{"compound": "hydrogen-terminated Si(001)-2×1 surface with SB steps in the non-rebonded configuration", "system": "reaction Ge2H6(g) + H* → GeH3* + GeH4(g) (exchange with a surface group; the molecule's Ge atom gives one of its own H atoms to the leaving group, and takes the surface's) at a surface Si atom at a step's edge, surface cell area 4.73 nm²", "method": "transition-state theory on ωB97M-V//r²SCAN+rVV10 with a CCSD(T) cluster correction", "remark": "not checked against measurements", "log10(k/s⁻¹) from the adsorbed state at 800 °C": 5.5, "log10(k/s⁻¹) from the adsorbed state at 1000 °C": 6.7}
{"compound": "Ge(100)-(2×1):H, one H per surface dimer atom", "system": "reaction Ge-H* + MoO2Cl2 → Ge-Cl* + MoHO2Cl (ligand's swap with surface hydrogen), surface cell area 1.28 nm²", "method": "transition-state theory on HSE06-D3(BJ)//r²SCAN+rVV10", "remark": "not checked against measurements; the products lie above the transition state", "log10(k/s⁻¹) from the adsorbed state at 300 °C": 5.1, "log10(k/s⁻¹) from the adsorbed state at 400 °C": 6.2}